First-principles data

According to WC, trigonal Ge5Si2C (P3m1) (uniaxial [11-20] strain of +1.5%, laterally clamped) has a density of states within about 0.2 eV of the Fermi level of 0.081 states/eV per atom.
According to BEEF-vdW, MgLuZn (P-62m) has a density of states within about 0.2 eV of the Fermi level of 0.662 states/eV per atom.
According to DFT (LDA), TaReS2Se2 (P3m1) has a density of states within about 0.2 eV of the Fermi level of 0.705 states/eV per atom.
According to DFT (PBEsol), rhombohedral LaPd4Al3 (R-3m) has a density of states within about 0.2 eV of the Fermi level of 0.519 states/eV per atom, a shear modulus (Hill average) of 44.49 GPa, a Young's modulus (Hill average) of 118.4 GPa, an elastic constant C11 of 198.3 GPa, an elastic constant C12 of 103.1 GPa and an elastic constant C13 of 76.23 GPa.
According to DFT (PBEsol), tetragonal CuAuSn (I4/mmm) (+4.5% [110] uniaxial strain) has a density of states within about 0.2 eV of the Fermi level of 0.310 states/eV per atom and a uniaxial stress, positive in tension of 2.776 GPa.
At the DFT (PBEsol) level, tetragonal Tl3BiSe4 (I4/mmm) shows a density of states within about 0.2 eV of the Fermi level of 0.436 states/eV per atom, a shear modulus (Hill average) of 15.05 GPa, a Young's modulus (Hill average) of 40.92 GPa, an elastic constant C11 of 91.10 GPa, an elastic constant C12 of 41.75 GPa and an elastic constant C13 of 28.41 GPa.
According to HISS, trigonal ZrPt2S2Te4 (P3m1) (+2.25% biaxial strain in (0001), no Poisson relaxation) has a density of states within about 0.2 eV of the Fermi level of 0.249 states/eV per atom.
According to BLYP, hexagonal ZrAgAl (P-6m2) (+0.75% [0001] uniaxial strain) has a density of states within about 0.2 eV of the Fermi level of 0.734 states/eV per atom, a mean Fermi velocity of 3.337 10⁵ m/s, an energy relative to the unstrained cell of 0.249 meV/atom and a uniaxial stress, positive in tension of 0.583 GPa.
According to hybrid DFT (HSE06), tetragonal Pt2AuCu (P4/mmm) has a density of states within about 0.2 eV of the Fermi level of 0.547 states/eV per atom and a mean Fermi velocity of 5.436 10⁵ m/s.
At the DFT (PBEsol) level, trigonal Au2Zn3 (P-3m1) shows a density of states within about 0.2 eV of the Fermi level of 0.305 states/eV per atom.
According to HSEsol, BePbSb2 (I-42d) (+1% biaxial strain in the (100) plane) has a density of states within about 0.2 eV of the Fermi level of 0.039 states/eV per atom, an energy relative to the unstrained cell of 1.458 meV/atom and a mean in-plane stress, positive in tension of 0.813 GPa.
According to SCAN, LaZn2P2 (I4/mmm) (on the lattice of LaCu2P2) has a density of states within about 0.2 eV of the Fermi level of 0.303 states/eV per atom.
At the DFT (LDA) level, rhombohedral Au3Cu2Sn (R32) shows a density of states within about 0.2 eV of the Fermi level of 0.368 states/eV per atom.
At the DFT (PBEsol) level, Y2NiZnSi2 (Pmm2) (at 5 GPa) (remark: doubtful: it relaxed to a cell whose proportions differ from the given one's by over 8%) shows a density of states within about 0.2 eV of the Fermi level of 0.547 states/eV per atom.
According to hybrid DFT (HSE06), rhombohedral Pb4SiGe3 (R3m) has a density of states within about 0.2 eV of the Fermi level of 0.299 states/eV per atom.
According to SCAN, tetragonal NbNi2Zn (P4/mmm) has a density of states within about 0.2 eV of the Fermi level of 0.540 states/eV per atom and a mean Fermi velocity of 4.283 10⁵ m/s.